{"compound": "F-terminated monoclinic HfO₂(001) (7.6 bridging F/nm²)", "system": "surface Hf atom (bonded to 4 O and 2 F, and to Cl of the adsorbate; 1.1 Å below the adsorbate-free surface's top heavy atom) beside intact adsorbed HfCl4, adsorbate coverage of 0.95 per nm²", "method": "r2SCAN on r2SCAN+rVV10 geometries", "remark": "one of several forms of this termination; the surface is metastable, as it has a lower form", "ground-state q_Bader(Hf) [e]": 2.65, "q_Bader(Hf) with the core hole (hole charge included) [e]": 2.79}